DFT results

Calculations on Cl at an interstitial site (Cl$_{i}$) in 4H-SiC (4H polytype, charge +1) with r²SCAN yield an on-site IFC of Cl (softest axis) of 5.7 eV/Å², an intermediate principal value of the onsite force-constant tensor Φ$_{ii}$ of the chlorine atom of 18.6 eV/Å² and an on-site force constant of Cl along the stiffest direction of 50.7 eV/Å².